Within ωB97M-V/SMD//B3LYP-D4, TS2 for the aqueous H2O2 oxidation of the In-Sb bond in the In(OH)2(H2O)-SbH2 cluster model of InSb (3 further explicit waters, etchant at 1 mol/L, multistep oxidation; at this point: Sb-O forms, In-Sb breaks, O-O breaks and H transfer) (remark: probably too high, as this functional overestimates saddles with a long O-O bond) is found to have an intrinsic atomic orbital charge on the leaving Sb of 0.10 e.